{"formula": "beryllium silicon nitride (BeSiN2)", "sg": "Pmc21", "xc": "HSE06 hybrid DFT", "net spin moment [μ_B/atom]": 0.0}
{"formula": "Rb2BaBr4 (rubidium barium bromide)", "sg": "I-42d", "xc": "DFT (PBE)", "ρ [g/cm3]": 3.95, "energy relative to competing phases [meV atom⁻¹]": 20, "E_coh [eV per atom]": 3.24}
{"formula": "Li-Rh-Bi compound LiRh2Bi", "sg": "Fm-3m", "xc": "r2SCAN meta-GGA", "net spin moment [μ_B/atom]": 0.0}
{"formula": "FeF4", "sg": "I4/m", "xc": "r2SCAN+U+rVV10", "ρ [g/cm3]": 3.67}
{"formula": "Eu2GeS4", "sg": "P21", "xc": "r2SCAN+rVV10", "enthalpy of formation [eV per atom]": -1.6}
{"formula": "half-Heusler BiAuYb", "case": "no spin", "xc": "r2SCAN meta-GGA", "ρ [g/cm3]": 11.84, "E_coh [eV per atom]": 3.38, "density of states at the Fermi level [per eV per atom]": 0.21}
{"formula": "scheelite-type ZnCaF4", "xc": "r2SCAN+rVV10", "net spin moment [μ_B/atom]": 0.0}
{"formula": "NbTiSrRbO6", "sg": "Pmn21", "xc": "r2SCAN meta-GGA", "theoretical direct gap Eg^dir [eV]": 2.66}